First-principles data

RPBE//rev-vdW-DF2 predicts that the reaction cyclo[CH(O)CHCHCHCH]* → (Cp)* + O* on Rh(111) precovered with 9.9 O per nm² (lateral cell area: 1.01 nm²) (remark: the layer rearranges into a higher form than its reference, and a lower one may exist; the search may have missed a lower arrangement of the layer) has an activation energy (E_a) relative to the adsorbed reactant state of 1.26 eV, a reverse activation energy relative to the separately adsorbed products of 1.34 eV and a transition-state energy relative to that on the clean surface, both referenced to the gas phase of 2.96 eV.